compound & symmetry & theory & average volume per atom [A^3/atom] \\
\hline
CaTlBi & No. 216 & GGA-PBEsol & 34 \\